First-principles data

tetragonal LuAgS$_2$ (I4$_1$md), at 3 GPa / mBEEF / conduction-band effective mass: 0.30 m_0
orthorhombic Cs$_2$TlI$_3$ (Immm) / mTASK / conduction-band effective mass: 0.64 m_0